Computed values

C₂H₈MnN₁₀ (P2₁, No. 4)
functional: r²SCAN+rVV10
nearest neighbours (N–H): 1.02 Å
nearest neighbours (C–H): 1.09 Å
nearest neighbours (N–N): 1.16 Å
nearest neighbours (Mn–N): 2.17 Å